{"formula": "gas-phase oxidative addition of NH₃ to Rh(CH₂CHCH₂)(CO) to form RhH(CH₂CHCH₂)(NH₂)(CO)", "xc": "ωB97X-D3(BJ)", "entropy of activation at 298 K and 1 bar (singlet pathway, from separated reactants) [J/(mol K)]": -157.9, "ZPVE term in the enthalpy barrier for the singlet channel with respect to infinitely separated reactants [kJ mol⁻¹]": -1.8}
{"formula": "wurtzite GaN", "sg": "P63mc", "case": "Sn migration by the vacancy mechanism, path: the lowest for long-range travel within one plane, on Ga's site, paired with a vacancy of Ga, charge -2", "xc": "DFT-HSE06", "remark": "not checked against measurements", "diffusion barrier [eV]": 2.47}
{"formula": "near-interface oxygen vacancy in a-SiO₂/a-InGaZnO₄", "case": "5.4 Å from interface 1 in a-InGaZnO₄, coordinated by 2 Ga, 1 In and 1 Zn", "xc": "DFT-HSE06", "remark": "one site in one model; one charge is only metastable; the glass itself may hold the carrier; not converged with the cell's size; a lower structure may be missing; this method missed its lab check; includes rebonding", "mass-weighted structural difference between the equilibrium geometries in charge states +2 and 0 [amu^½ Å]": 28.3}
{"formula": "Mo (110), bare", "case": "reaction Ru(EtCp)2 → C14H17Ru* + H* (by C-H scission; Ru(EtCp)2 = bis(ethylcyclopentadienyl)ruthenium) at a full inhibitor layer of trimethoxy(propyl)silane (bound by Si(nPr)(OMe)3 → SiC5H13O2* + CH2O* + ½ H2; 2.0 per nm²), 1.54 nm² supercell", "xc": "optB88-vdW//r2SCAN+rVV10", "remark": "not checked against measurements", "reaction energy from the separated reactants to the adsorbed products [eV]": -0.52}
{"formula": "B + Sc system (two neutral atoms in free space)", "case": "unrestricted formalism, lowest electronic state obtained", "xc": "scalar-relativistic r2SCAN", "expectation value of S² at a separation of 0.35 Å": 0.00, "expectation value of S² at a separation of 0.4 Å": 0.00, "expectation value of S² at a separation of 0.45 Å": 0.00, "expectation value of S² at a separation of 0.5 Å": 0.00, "expectation value of S² at a separation of 0.6 Å": 0.00, "expectation value of S² at a separation of 0.7 Å": 0.00}
{"formula": "Al-terminated Al₃Ti(110) with one Al atom in the surface plane replaced by Si", "xc": "rev-vdW-DF2", "Δz of Si from the topmost clean-surface atoms (positive outward) [angstrom]": -0.20, "Si offset from the lattice site [angstrom]": 0.20, "shortest Si–Al distance [angstrom]": 2.50, "shortest Si–Ti distance [angstrom]": 2.70, "partial charge on Si from Bader analysis [e]": -1.65, "largest shift in a host atom's position [angstrom]": 0.06}
{"formula": "reaction (CF₃)₂CHOH(g) + e⁻ → CF₃CH(CF₂)OH⁺(g) + F⁻(g) + e⁻", "case": "parent molecule: hexafluoroisopropanol", "xc": "PBE0-D3(BJ)//ωB97X-D3(BJ)", "remark": "not checked against measurements", "thermochemical threshold at 0 K [eV]": 10.28}
{"formula": "diffusion of the Al self-interstitial along the Σ7 (321)[-111] symmetric tilt grain boundary in CsCl-type RuAl", "xc": "DFT-r2SCAN", "remark": "not checked against measurements; a path might leave an antisite behind; may depend on the cell's width", "activation energy for migration along [1-45] [eV]": 2.34}
{"formula": "amorphous TiO₂ surface with OH groups at a density of 4.1 nm⁻², following the adsorption step Ru(DMBD)(CO)₃ → Ru(DMBD)(CO)₂* + CO", "case": "reaction Ru(dmbd)(CO)2* + H2 → Ru(dmbd)(CO)2(H2) (which leaves the surface), lateral cell area 1.46 nm², under 10 Pa of gas", "xc": "transition-state theory on optB88-vdW//r2SCAN+rVV10", "remark": "not checked against measurements; one patch of a glass that a learned potential made", "activation energy of the reaction from the adsorbed state, from the local Arrhenius slope at 250 °C [eV]": 0.59, "log10(k/s⁻¹) from the adsorbed state at 250 °C": 7.2, "log10(k_−1/s⁻¹) for the reverse step at 250 °C": 9.8, "kB T² d ln k_des/dT for the gaseous product at 250 °C [eV]": 0.79, "log10[k_des(product) (s⁻¹)] at 250 °C": 10.3, "log10 of the reaction probability per impingement at T = 250 °C": -5.0}
{"formula": "Ta(NtBu)(NEt2)3 adsorbed on W(110), with half a layer of O in threefold hollows (2×1)", "case": "molecularly adsorbed at 0.59 per nm²", "xc": "r2SCAN+rVV10", "net charge of the adsorbed species by Bader partitioning [e]": 0.30, "adsorption-induced work function change [eV]": -1.44}
{"formula": "bare (0001)-oriented ruthenium surface", "case": "surface Ru atom (bonded to H and 9 Ru; level with the adsorbate-free surface's top heavy atom; one of 4 alike) beside reacted H2S (split into S (on Ru) and 2 × H (on Ru)), at a coverage of 0.99/nm²", "xc": "RPBE ΔSCF on r2SCAN+rVV10 geometries", "remark": "other products may be lower", "ruthenium 3d5/2 electron binding energy below the Fermi level after calibration against a single experimental peak [eV]": 279.70, "Ru 3d5/2 BE shift from the substrate signal [eV]": -0.29}
{"formula": "cubic silicon (Si)", "sg": "Fd-3m", "case": "Si primary knock-on atom (PKA), PKA coordinated by 4 Si, 144-atom supercell, 0 K, recoil direction [-0.49 -1 -0.87], 56° from the direction to a bonded neighbor, impact parameter 1.4 Å with the Si atom 3.6 Å ahead, single trajectory, PKA energy 18.8 eV", "xc": "r2SCAN molecular dynamics", "time of maximum E_pot [fs]": 134.9, "recoil atom displacement at peak potential energy [angstrom]": 5.42, "Si–Si distance of closest approach in the simulation cell [angstrom]": 1.83}
{"formula": "Heusler Pd2ScAl", "sg": "Fm-3m", "case": "r2SCAN structure", "xc": "DFT-PBEsol", "remark": "the lattice has imaginary phonons at 295 K in one or more functionals", "⟨vF⟩ [×10⁵ m/s]": 6.52}
{"formula": "bare TiN(100) versus amorphous SiO2 with 4.1 OH per nm²", "case": "initial uptake of dicarbonyl(cyclopentadienyl)cobalt with no inhibitor, precursor at 10 Pa", "xc": "transition-state theory on r2SCAN+rVV10 (no better than guessing on published processes)", "remark": "this method missed its lab check on sticking probabilities; first steps on ideal surfaces, not a film's selectivity; one patch of a glass that a learned potential made; the slab has a lower form; this approach missed its lab check on selectivity; uptake on SiO2 may be too low; uptake on TiN(100) may be too high", "base-10 logarithm of the TiN(100)-to-SiO₂ uptake rate ratio at 150 °C": 17.9, "base-10 logarithm of the TiN(100)-to-SiO₂ uptake rate ratio at 250 °C": 15.4, "base-10 logarithm of the TiN(100)-to-SiO₂ uptake rate ratio at 350 °C": 13.6}
{"formula": "cubic carbon (C)", "sg": "Fd-3m", "case": "substitutional fluorine, defect density 1e20 cm-3, -1 charge state, 2 unpaired spins, electron-phonon scattering not included", "xc": "HSE06 (partly with r2SCAN force constants) + T-matrix and Boltzmann transport", "remark": "the same calculation in r2SCAN missed its lab check on dopants that give free carriers; leaves out scattering by the defect's spin or reorientation; from a small supercell, whose images affect the defect strongly", "κ_lat at 300 K with boundary scattering (L = 20 nm) [W/m·K]": 62.9, "κ_lat at 300 K with boundary scattering (L = 100 nm) [W/m·K]": 164, "κ_lat at 300 K with boundary scattering (L = 1000 nm) [W/m·K]": 311}
{"formula": "GeBr₂⁺ formation from gas-phase GeClBr₂ (e⁻ + GeClBr₂ → GeBr₂⁺ + Cl + 2e⁻)", "xc": "CCSD(T)//ωB97X-D3(BJ)", "remark": "not checked against measurements", "thermochemical threshold at 0 K [eV]": 11.64}